{"compound": "tetragonal Ta2O5", "space_group": "#139", "method": "MACE-MPA-0+D3(BJ) (machine-learned potential)", "ΔE relative to Pbam [meV per atom]": 65.61}